According to GGA-PBE, cubic Al₃Pb (Pm3̄m) (remark: doubtful) has an electronic DOS in a window of about ±0.4 eV centered on the Fermi energy of 0.478 states/eV per atom.
At the DFT-LDA level, CoNi3Al4 (Im-3m) shows an electronic DOS in a window of about ±0.4 eV centered on the Fermi energy of 0.555 states/eV per atom and a maximum local spin moment of 0.000 μ_B.
According to GGA-PBE, rock-salt TaC (Fm-3m) has an electronic DOS in a window of about ±0.4 eV centered on the Fermi energy of 0.303 states/eV per atom.
According to DFT-LDA, cubic Al₃Cu (Pm3̄m) has an electronic DOS in a window of about ±0.4 eV centered on the Fermi energy of 0.350 states/eV per atom.
According to PBE+D4, MgAg (R-3m) has an electronic DOS in a window of about ±0.4 eV centered on the Fermi energy of 0.275 states/eV per atom.
At the revTPSS level, B2 NiAl shows an electronic DOS in a window of about ±0.4 eV centered on the Fermi energy of 0.425 states/eV per atom.
According to r²SCAN, AlB2-type NbB₂ (remark: doubtful) has an electronic DOS in a window of about ±0.4 eV centered on the Fermi energy of 0.314 states/eV per atom.
At the DFT-LDA level, NiRu2Al3 (P-3m1) shows an electronic DOS in a window of about ±0.4 eV centered on the Fermi energy of 0.255 states/eV per atom and a mixing enthalpy with respect to Pm3̄m RuAl and Pm3̄m NiAl of -57.33 meV atom⁻¹.
At the GGA-PBE level, trigonal Y₃CuAu₂ (P3̄m1) shows an electronic DOS in a window of about ±0.4 eV centered on the Fermi energy of 0.701 states/eV per atom and a mixing enthalpy with respect to Pm3̄m YCu and Pm3̄m YAu of 0.362 meV atom⁻¹.
At the LDA (VWN) level, rhombohedral Nb₂VB₆ (R3̄m) shows an electronic DOS in a window of about ±0.4 eV centered on the Fermi energy of 0.395 states/eV per atom.
At the GGA-PBEsol level, ZrScN2 (P4/mmm) (1 + 1 superlattice) shows an electronic DOS in a window of about ±0.4 eV centered on the Fermi energy of 0.217 states/eV per atom, a ħω_p (directional average) of 6.681 eV, a ħω_p,ab of 6.729 eV, a c-axis unscreened plasma energy of 6.585 eV, a product of resistivity and electron mean free path, averaged over directions of 10.57 10⁻¹⁶ Ω m² and a ρ0λ within the basal plane of 10.43 10⁻¹⁶ Ω m².
According to revPBE, tetragonal ordered Zr₀.₅Ti₀.₅C (P4/mmm) (superlattice period 1 + 1) has an electronic DOS in a window of about ±0.4 eV centered on the Fermi energy of 0.165 states/eV per atom.
According to DFT-LDA, alpha-Cr (remark: doubtful) has an electronic DOS in a window of about ±0.4 eV centered on the Fermi energy of 0.725 states/eV per atom.
According to GGA-PBE, fcc Pd (remark: doubtful) has an electronic DOS in a window of about ±0.4 eV centered on the Fermi energy of 1.673 states/eV per atom.
At the GGA-PBEsol level, ZrTi3C4 (Pm-3m) shows an electronic DOS in a window of about ±0.4 eV centered on the Fermi energy of 0.166 states/eV per atom, a Hill shear modulus of 182.1 GPa, an E_VRH of 440.2 GPa, a Γ-point frequency of the computational cell's topmost phonon branch of 677.5 cm^-1, a mixing enthalpy with respect to Fm3̄m ZrC and Fm3̄m TiC of 81.02 meV atom⁻¹ and a Poisson's ratio (Hill) of 0.209.
According to GGA-PBEsol, SrCdO2 (P4/mmm) (remark: doubtful) has an electronic DOS in a window of about ±0.4 eV centered on the Fermi energy of 0.025 states/eV per atom.
At the GGA-PBEsol level, B2 TiOs shows an electronic DOS in a window of about ±0.4 eV centered on the Fermi energy of 0.218 states/eV per atom, a Hill shear modulus of 143.0 GPa, an E_VRH of 364.9 GPa, a C11 of 499.8 GPa, a C12 of 156.9 GPa and a C44 of 126.7 GPa.
According to GGA-PBE, In (I4/mmm) has an electronic DOS in a window of about ±0.4 eV centered on the Fermi energy of 0.439 states/eV per atom.
At the r²SCAN level, CsCl-type OsSi shows an electronic DOS in a window of about ±0.4 eV centered on the Fermi energy of 0.132 states/eV per atom.
At the GGA-PBEsol level, rhombohedral Ta₂VB₆ (R3̄m) shows an electronic DOS in a window of about ±0.4 eV centered on the Fermi energy of 0.389 states/eV per atom, a Hill shear modulus of 223.0 GPa, an E_VRH of 539.4 GPa, a Γ-point frequency of the computational cell's topmost phonon branch of 879.4 cm^-1, a mixing enthalpy with respect to P6/mmm TaB₂ and P6/mmm VB₂ of 14.81 meV atom⁻¹ and a Poisson's ratio (Hill) of 0.210.
According to DFT-LDA, tetragonal IrRh (P4/mmm) has an electronic DOS in a window of about ±0.4 eV centered on the Fermi energy of 1.113 states/eV per atom, a Hill shear modulus of 216.3 GPa, an E_VRH of 541.8 GPa, a Γ-point frequency of the computational cell's topmost phonon branch of 234.2 cm^-1, a Poisson's ratio (Hill) of 0.252 and a polycrystalline longitudinal sound velocity of 6.009 km/s.
According to GGA-PBEsol, YPb3S4 (Pm-3m) (remark: doubtful) has an electronic DOS in a window of about ±0.4 eV centered on the Fermi energy of 0.391 states/eV per atom.
At the vdW-DF-cx level, D022 TaAl₃ shows an electronic DOS in a window of about ±0.4 eV centered on the Fermi energy of 0.190 states/eV per atom.
At the r²SCAN level, cubic Nb₆GaSn (Pm3̄) shows an electronic DOS in a window of about ±0.4 eV centered on the Fermi energy of 1.142 states/eV per atom and a Γ-point frequency of the computational cell's topmost phonon branch of 209.7 cm^-1.